Compound; System; Theory; Remark; Result
a-Si3N4 surface bearing 4.3 NH2 groups and 4.3 NH groups per nm²; "reaction [C6H4N3]* + Mo(CO)6 → [C6H4N3]Mo(CO)5* + CO at a full inhibitor layer of benzotriazole (bound by benzotriazole + NH2* → C6H4N3* + NH3; 3.4 per nm²), less one molecule per cell,, A = 1.16 nm², P = 10 Pa"; transition-state theory on HSE06-D3(BJ)//r2SCAN+rVV10; "not checked against measurements; an unconfirmed saddle; its edge-sharing tetrahedra may be unusually reactive; one patch of a glass that a learned potential made; the slab has a lower form; with estimated vibrations"; "activation energy of the reaction from the adsorbed state, from the local Arrhenius slope at 250 °C 1.35 eV; base-10 logarithm of the unimolecular rate constant from the adsorbed state in s⁻¹ at 250 °C -0.2; lg(k_rev/s⁻¹), T = 250 °C 9.7; log10 of the reactive sticking coefficient at 250 °C -10.5"
clean Ru(0001) surface; "reaction Ru(tmm)(CO)3 → C7H5O3Ru* + H* (by C-H scission; Ru(tmm)(CO)3 = tricarbonyl(trimethylenemethane)ruthenium) at a full inhibitor layer of CF3COOH (bound by CF3COOH → C2O2F3* + ½ H2; 6.3 per nm²), less one molecule per cell,, A = 1.57 nm², P = 10 Pa"; transition-state theory on rev-vdW-DF2//r2SCAN+rVV10; "not checked against measurements; from a constrained structure, not a true saddle; the inhibitors move aside, over an unknown barrier; the top may be a constrained point on the way into the layer; with estimated vibrations"; "activation energy of the reaction from the adsorbed state, from the local Arrhenius slope at 250 °C 2.54 eV; base-10 logarithm of the unimolecular rate constant from the adsorbed state in s⁻¹ at 250 °C -12.5; lg(k_rev/s⁻¹), T = 250 °C -4.1; log10 of the reactive sticking coefficient at 250 °C -28.6"
amorphous Ta2O5 surface bearing 4.7 OH groups per nm²; reaction O-H* + RuCpEt(CO)2 → O-Ru(C5H5)(CO)2* + C2H6 (RuCpEt(CO)2 = dicarbonyl(cyclopentadienyl)(ethyl)ruthenium), A = 1.27 nm², P = 10 Pa; transition-state theory on ωB97M-V//r2SCAN+rVV10; "r2SCAN+rVV10 missed its lab check on sticking probabilities; one patch of a glass that a learned potential made; the slab has a lower form"; "activation energy of the reaction from the adsorbed state, from the local Arrhenius slope at 250 °C 1.06 eV; base-10 logarithm of the unimolecular rate constant from the adsorbed state in s⁻¹ at 250 °C 2.3; lg(k_rev/s⁻¹), T = 250 °C -4.0; log10 of the reactive sticking coefficient at 250 °C -5.5"
amorphous Al2O3 surface bearing 7.2 OH groups per nm²; "reaction O-H* + MoCl5 → O-MoCl4* + HCl at a full inhibitor layer of trichloro(propyl)silane (bound by Si(nPr)Cl3 + H* → SiC3H7Cl2* + HCl; 2.7 per nm²), A = 1.11 nm², P = 10 Pa"; transition-state theory on HSE06-D3(BJ)//r2SCAN+rVV10; "not checked against measurements; one patch of a glass that a learned potential made; the slab has a lower form; with estimated vibrations"; "activation energy of the reaction from the adsorbed state, from the local Arrhenius slope at 400 °C 1.28 eV; base-10 logarithm of the unimolecular rate constant from the adsorbed state in s⁻¹ at 400 °C 2.3; lg(k_rev/s⁻¹), T = 400 °C 10.5; log10 of the reactive sticking coefficient at 400 °C -7.6"
bare W(110); "reaction Hf(NMe2)4 → C8H23HfN4* + H* (by C-H scission; Hf(NMe2)4 = tetrakis(dimethylamido)hafnium) at a full inhibitor layer of butanoic acid (bound by nPrCOOH → C4H7O* + O* + ½ H2; 4.0 per nm²), less one molecule per cell,, 1.48 nm² cell, gas at 10 Pa"; transition-state theory on rev-vdW-DF2//r2SCAN+rVV10; "not checked against measurements; with estimated vibrations"; "activation energy of the reaction from the adsorbed state, from the local Arrhenius slope at 250 °C 0.27 eV; base-10 logarithm of the unimolecular rate constant from the adsorbed state in s⁻¹ at 250 °C 5.9; lg(k_rev/s⁻¹), T = 250 °C 7.2; log10 of the reactive sticking coefficient at 250 °C -3.8"
amorphous HfO2 surface bearing 6.7 OH groups per nm²; "reaction O-H* + Ru(EtCp)2 → O-Ru(EtCp)* + EtCpH (Ru(EtCp)2 = bis(ethylcyclopentadienyl)ruthenium) at a full inhibitor layer of 3-hexyne (bound by hexyne + H* → C6H11*; 2.5 per nm²), A = 1.19 nm², P = 10 Pa"; transition-state theory on HSE06-D3(BJ)//r2SCAN+rVV10; "not checked against measurements; from a constrained structure, not a true saddle; one patch of a glass that a learned potential made; with estimated vibrations"; "activation energy of the reaction from the adsorbed state, from the local Arrhenius slope at 250 °C 2.90 eV; base-10 logarithm of the unimolecular rate constant from the adsorbed state in s⁻¹ at 250 °C -15.4; log10 of the reactive sticking coefficient at 250 °C -27.5"
amorphous SiO2 surface bearing 4.1 OH groups per nm²; "reaction O-H* + HfCl4 → O-HfCl3* + HCl at a full inhibitor layer of trimethoxy(propyl)silane (bound by Si(nPr)(OMe)3 + H* → SiC5H13O2* + CH4O; 2.8 per nm²), A = 1.45 nm², P = 10 Pa"; transition-state theory on ωB97M-V//r2SCAN+rVV10; "not checked against measurements; an unconfirmed saddle; one patch of a glass that a learned potential made; the slab has a lower form; with estimated vibrations"; "activation energy of the reaction from the adsorbed state, from the local Arrhenius slope at 250 °C 0.90 eV; base-10 logarithm of the unimolecular rate constant from the adsorbed state in s⁻¹ at 250 °C 4.4; lg(k_rev/s⁻¹), T = 250 °C 9.8; log10 of the reactive sticking coefficient at 250 °C -4.4"
bare Cu(111); "reaction [C2H5S]* + Ru(tmm)(CO)3 → [C2H5S]Ru(tmm)(CO)2* + CO (Ru(tmm)(CO)3 = tricarbonyl(trimethylenemethane)ruthenium) at a full inhibitor layer of ethanethiol (bound by EtSH → C2H5S* + ½ H2; 6.1 per nm²), 1.48 nm² cell, gas at 10 Pa"; transition-state theory on rev-vdW-DF2//r2SCAN+rVV10; "not checked against measurements; an upper limit; from a constrained structure, not a true saddle; other bonds change too; the true top may be higher; with estimated vibrations"; "activation energy of the reaction from the adsorbed state, from the local Arrhenius slope at 250 °C 2.47 eV; base-10 logarithm of the unimolecular rate constant from the adsorbed state in s⁻¹ at 250 °C -10.2; log10 of the reactive sticking coefficient at 250 °C -26.4"
amorphous TiO2 surface bearing 4.1 OH groups per nm²; reaction O-H* + Ru(PhEt)(Et-chd) → O-Ru(PhEt)(Et-chd·H)* (Ru(PhEt)(Et-chd) = (1-ethyl-1,4-cyclohexadiene)(ethylbenzene)ruthenium), A = 1.46 nm², P = 10 Pa; transition-state theory on HSE06-D3(BJ)//r2SCAN+rVV10; "r2SCAN+rVV10 missed its lab check on sticking probabilities; a higher saddle may lie on the way; a lower path may exist; crowded by its periodic images; one patch of a glass that a learned potential made; the saddle covers only part of the step"; "activation energy of the reaction from the adsorbed state, from the local Arrhenius slope at 250 °C 0.83 eV; base-10 logarithm of the unimolecular rate constant from the adsorbed state in s⁻¹ at 250 °C 3.9; log10 of the forward rate per site in s⁻¹ at 250 °C, ignoring the reverse reaction 3.6"
hydroxylated m-ZrO2(-111) with 4.5 bridging OH/nm²; "reaction [C4H8O]H* + Hf(NMe2)4 → [C4H8O]Hf(NMe2)3* + HNMe2 (Hf(NMe2)4 = tetrakis(dimethylamido)hafnium) at a full inhibitor layer of butanal (bound by butanal + H* → C4H9O*; 3.0 per nm²), A = 1.33 nm², P = 10 Pa"; transition-state theory on ωB97M-V//r2SCAN+rVV10; "not checked against measurements; from a constrained structure, not a true saddle; the top may be a constrained point on the way into the layer; with estimated vibrations"; "activation energy of the reaction from the adsorbed state, from the local Arrhenius slope at 250 °C 0.66 eV; base-10 logarithm of the unimolecular rate constant from the adsorbed state in s⁻¹ at 250 °C 1.4; lg(k_rev/s⁻¹), T = 250 °C 3.3; log10 of the reactive sticking coefficient at 250 °C -9.9"
amorphous InGaZnO4 surface bearing 6.9 OH groups per nm²; "reaction HfCl4 → HfCl3* + Cl* at a full inhibitor layer of (dimethylamino)trimethylsilane (bound by SiMe3(NMe2) + H* → SiC3H9* + C2H7N; 3.4 per nm²), less one molecule per cell,, A = 1.16 nm², P = 10 Pa"; transition-state theory on optB88-vdW//r2SCAN+rVV10; "not checked against measurements; from a constrained structure, not a true saddle; one patch of a glass that a learned potential made; the slab has a lower form; the top may be a constrained point on the way into the layer; with estimated vibrations"; "activation energy of the reaction from the adsorbed state, from the local Arrhenius slope at 250 °C 0.23 eV; base-10 logarithm of the unimolecular rate constant from the adsorbed state in s⁻¹ at 250 °C 9.9; lg(k_rev/s⁻¹), T = 250 °C 0.0; log10 of the forward rate per site in s⁻¹ at 250 °C, ignoring the reverse reaction 2.7"
clean Mo(110) surface; "reaction MoO2Cl2 → MoOCl2* + O* at a full inhibitor layer of 1-hexyne (bound by BuCCH → C6H9* + ½ H2; 5.9 per nm²), A = 1.54 nm², P = 10 Pa"; transition-state theory on optB88-vdW//r2SCAN+rVV10; "not checked against measurements; from a constrained structure, not a true saddle; the inhibitors move aside, over an unknown barrier; the top may be a constrained point on the way into the layer; with estimated vibrations"; "activation energy of the reaction from the adsorbed state, from the local Arrhenius slope at 400 °C 2.74 eV; base-10 logarithm of the unimolecular rate constant from the adsorbed state in s⁻¹ at 400 °C -8.3; lg(k_rev/s⁻¹), T = 400 °C -11.7; log10 of the reactive sticking coefficient at 400 °C -21.8"